Formula & Symmetry & System & Method & Remark & Result \\
\hline
CoPt$_{2}$Cu$_{3}$ & Pmmm & - & EAM (force field) & - & lowest zone-center optical phonon frequency (negative if imaginary) 50.25 cm⁻¹ \\
Fe$_{2}$Rh$_{5}$Ni & I4/mmm & - & PBEsol+DMFT & - & maximum dynamically screened moment of a d shell in the paramagnetic state 2.499 μ_B; maximum short-time (τ = 0) d-shell moment 2.787 μ_B \\
V$_{3}$Cr$_{3}$Ge$_{2}$ & R32 & - & r2SCAN & doubtful: it includes the strain energy of another functional's geometry & heat of formation -0.20 eV atom⁻¹ \\
Ba$_{3}$GaO & Pm$\bar{3}$m & - & HSE06 & - & average volume per atom 32.1 Å^3/atom \\
α-NbO$_{2}$ & - & under biaxial strain of +0.5% in the (001) plane & HSE06 & without LO-TO splitting & highest Γ-point phonon frequency 831 cm⁻¹ \\
ZrSn$_{3}$S$_{6}$Te$_{2}$ & P3m1 & - & rev-vdW-DF2 & - & average volume per atom 24.9 Å^3/atom \\
Ca2IrZnC & P4/mmm & at 15 GPa & r2SCAN & - & density of states within about 0.2 eV of the Fermi energy 0.423 states/eV per atom \\
CoPtPdNi$_{5}$ & P4/mmm & - & EAM (force field) & without LO-TO splitting & highest Γ-point phonon frequency 294 cm⁻¹ \\
C$_{14}$H$_{22}$Cl$_{2}$Cu$_{2}$N$_{4}$O$_{2}$ & P$\bar{1}$ & under 6 GPa & DD-RSH-CAM & - & calculated energy band gap 2.33 eV \\
ordered Mg$_{0.75}$Zn$_{0.25}$S$_{0.5}$Se$_{0.5}$ & P3m1 & - & LAK & - & average volume per atom 23.9 Å^3/atom \\
CdGeO$_{3}$ & R$\bar{3}$c & - & SevenNet-l3i5 (machine-learned potential) & - & bulk modulus B 183 GPa \\
ReSnTeS$_{2}$Se & Cm & under biaxial strain of -1.5% in the (010) plane & r2SCAN & - & density of states within about 0.4 eV of the Fermi energy 0.373 states/eV per atom; E(ε) − E(0) 2.727 meV per atom; direction-averaged in-plane stress σ$_{ip}$ (positive for tension) -1.204 GPa \\